DFT results

[PBE+D3] Ga2InAsSb2(100) (I-4m2, No. 119), 11.0-Å-thick slab (remark: doubtful: it includes the strain energy of another functional's geometry): surface energy = 0.40 J/m²
[PET-MAD-S 1.6 (machine-learned potential)] Ga2Al2As3Sb (R3m), (11-20) surface, 10.2 Å film: surface energy = 0.69 J/m²
[DFT (LDA)] Pb2SSe(100) (P4/nmm, No. 129), 6.4-Å-thick slab (remark: doubtful: it includes the strain energy of another functional's geometry): surface energy = 0.53 J/m²
[DFT (LDA)] wurtzite CdTe (P63mc), (10-10) surface, 11.9 Å film (remark: doubtful: it includes the strain energy of another functional's geometry): surface energy = 0.31 J/m²
[revPBE] Ga3P2As (Imm2), (010) surface, 5.9 Å film (remark: doubtful: it includes the strain energy of another functional's geometry): surface energy = 0.69 J/m²
[DFT-PBEsol] Ti3CN2(001) (Immm, No. 71), 13.5-Å-thick slab: surface energy = 2.93 J/m²
[TPSS] baddeleyite-type hafnia(010), 10.3-Å-thick slab (remark: doubtful: it includes the strain energy of another functional's geometry): surface energy = 2.66 J/m²
[PBE+U] Na2MnCl4(010) (Pbam, No. 55), 6.0-Å-thick slab (remark: doubtful: it includes the strain energy of another functional's geometry): surface energy = 0.22 J/m²
[DFT (LDA)] CdHfO3 (C2/m), (001) surface, 7.1 Å film (remark: doubtful: it includes the strain energy of another functional's geometry): surface energy = 1.16 J/m²
[PET-OMat-S (machine-learned potential)] WMoSb2(11-20) (P-6m2, No. 187), 7.1-Å-thick slab: surface energy = 0.59 J/m²
[BLYP] C54 TiGe2 (Fddd), (100) surface, 5.0 Å film (remark: doubtful: it includes the strain energy of another functional's geometry): surface energy = 0.85 J/m²
[DFT-PBEsol] rock-salt LaSb (Fm-3m), (001) surface, 6.5 Å film: surface energy = 0.57 J/m²
[DFT (r2SCAN)] sylvite (potassium chloride), (001) surface, 9.4-Å-thick slab (remark: doubtful: it includes the strain energy of another functional's geometry): surface energy = 0.15 J/m² [experimental value: surface energy 0.11 J/m² (single crystal, (001) face, 298 K, in air, cleavage)]
[DFT (LDA)] fluorite-type Al2Cu(110), 8.1-Å-thick slab (remark: doubtful: it includes the strain energy of another functional's geometry): surface energy = 1.56 J/m²
[SevenNet-l3i5 (machine-learned potential)] PtNiSi2(110) (P4mm, No. 99), 6.9-Å-thick slab: surface energy = 0.83 J/m²
[PET-OMat-S (machine-learned potential)] In3AsP2 (P4mm), (110) surface, 11.3 Å film: surface energy = 0.26 J/m²
[PET-OMat-S (machine-learned potential)] thallium gallium telluride(101) (I4/mcm, No. 140), 5.3-Å-thick slab (remark: doubtful): surface energy = 0.08 J/m²
[PW91] B2 HfCo (Pm-3m), (110) surface, 11.2 Å film (remark: doubtful: it includes the strain energy of another functional's geometry): surface energy = 1.83 J/m²
[MACE-MPA-0 (machine-learned potential)] zirconium titanate(010) (P2_1/m, No. 11), 5.4-Å-thick slab: surface energy = 0.87 J/m²
[PET-OMat-S (machine-learned potential)] CoPd2Ni2 (I4mm), (110) surface, 7.4 Å film: surface energy = 1.85 J/m²
[PET-OMat-S (machine-learned potential)] NaMnP (P4/nmm), (100) surface, 9.4 Å film: surface energy = 0.94 J/m²
[PBE+D3(BJ)] GaAlNP(11-20) (R3m, No. 160), 7.1-Å-thick slab (remark: doubtful: it includes the strain energy of another functional's geometry): surface energy = 0.88 J/m²
[DFT-PBE] Au2InSnSb2(11-20) (R3m, No. 160), 9.7-Å-thick slab: surface energy = 0.37 J/m²
[PET-OMAD-S (machine-learned potential)] Ti2AlC MAX phase(11-20), 6.1-Å-thick slab: surface energy = 2.53 J/m²
[DFT-PBEsol] MoCr2Ge6(001) (C222, No. 21), 13.4-Å-thick slab (remark: doubtful: it includes the strain energy of another functional's geometry): surface energy = 1.40 J/m²
[DFT-PBEsol] BeFeNi2(110) (P4/mmm, No. 123), 7.2-Å-thick slab (remark: doubtful: it includes the strain energy of another functional's geometry): surface energy = 2.72 J/m²
[DFT-PBEsol] bismuth oxysulfide(100) (I4/mmm, No. 139), 3.8-Å-thick slab: surface energy = 0.40 J/m²
[CHGNet 0.3.0 (machine-learned potential)] delta′-NbN (P63/mmc), (10-10) surface, 7.7 Å film: surface energy = 0.77 J/m²
[MACE-MPA-0+D3(BJ) (machine-learned potential)] CdZnO2(010) (Pmc2_1, No. 26), 6.1-Å-thick slab: surface energy = 0.93 J/m²
[BLYP] AlGaMgO4(11-20) (R3m, No. 160), 7.9-Å-thick slab (remark: doubtful: it includes the strain energy of another functional's geometry): surface energy = 0.81 J/m²
[DFT-PBE] KO3Br(11-20) (R3m, No. 160), 9.1-Å-thick slab: surface energy = 0.12 J/m²
[DFT-PBEsol] wurtzite AlN (P63mc), (10-10) surface, 8.1 Å film: surface energy = 2.29 J/m²